compound, functional, remark, result
the Al-rich antiphase boundary on (1 0 0) with displacement vector 1/2[1 -1 1] in CsCl-type RuAl, DFT (PBEsol), not checked against measurements, anti-phase boundary energy with μ_Al set to that of elemental aluminum -1.246 J/m^2
Lu-rich antiphase boundary on (1 0 1) with displacement vector 1/2[1 -1 0] in L12 Al3Lu, DFT (PBEsol), not checked against measurements, anti-phase boundary energy with μ_Al set to that of elemental aluminum 0.930 J/m^2
nickel-rich antiphase boundary in CsCl-type NiAl lying on (1 0 0) with a phase shift of 1/2[1 -1 1], DFT (PBEsol), not checked against measurements, anti-phase boundary energy with μ_Al set to that of elemental aluminum 2.543 J/m^2
the Sc-rich antiphase boundary on (1 0 0) with displacement vector 1/2[1 -1 0] in L12 Al3Sc, DFT (PBEsol), not checked against measurements, anti-phase boundary energy with μ_Al set to that of elemental aluminum 1.023 J/m^2
antiphase boundary on (0 1 1) with displacement vector 1/2[1 0 0] in fluorite CoSi2, DFT (r2SCAN), not checked against measurements, E_APB 0.376 J/m^2
aluminum-rich antiphase boundary in CsCl-type ScAl lying on (1 0 0) with a phase shift of 1/2[1 -1 1], DFT (PBEsol), not checked against measurements, anti-phase boundary energy with μ_Al set to that of elemental aluminum 0.562 J/m^2